Simulation summary

- ZrSnTe₄ (zirconium tin telluride) (No. 36): r2SCAN holes' distance to the next band at their edge 0.48 eV
- WAlSi (tungsten aluminum silicide) (No. 153), (2-1-12) facet: LDA surface energy 2.60 J/m2